Computed values

At the rev-vdW-DF2 level, IrF2 adsorbed on Ir(100) (remark: some starts fell apart, so it may be short-lived) shows a shortest Ir(adsorbate)–Ir(surface) bond length of 2.55 Å and a longest Ir-F bond length in the adsorbate of 1.93 Å.